Computed values

an O vacancy with 2 N in place of 2 O beside it near the interface of amorphous Al2O3 on bixbyite In2O3(001), 0.0 Å into the bixbyite In2O3 from interface 1 by TASK (remark: one site in one model; includes a wider rearrangement of the stack; the same calculation in HSE06 missed its lab check) → (+4/+3) charge-transition level measured from the valence-band top of bixbyite In₂O₃ 2.40 eV